Q: What does r²SCAN give for the (100) tetragonal HgLiAsO4 surface in I-4, no. 82?
A: The surface formation energy is 0.39 J/m2.

Task: estimate the PBEsol result for the (1-10) triclinic V5Ti surface in P-1, no. 2.
Answer: surface formation energy 2.83 J/m2

Task: estimate the r²SCAN result for the (201) surface of Ho3AlC3 in Pmma.
Answer: surface formation energy 1.62 J/m2

Task: estimate the r²SCAN result for the (112) surface of TaMo7 in Immm.
Answer: surface formation energy 3.25 J/m2

Q: What does r²SCAN give for the (103) tetragonal Ga2FeMn surface in P4/mmm, no. 123?
A: The surface formation energy is 1.42 J/m2.

Q: What does r²SCAN give for the (20-21) hexagonal Mg15Si surface in P-6m2, no. 187?
A: The surface formation energy is 0.69 J/m2.

Task: estimate the r²SCAN+rVV10 result for the (101) orthorhombic RaBrCl surface in Pnma, no. 62.
Answer: surface formation energy 0.41 J/m2

Q: What does r²SCAN give for the (001) tetragonal TiTbGe surface in I4/mmm, no. 139?
A: The surface formation energy is 0.89 J/m2.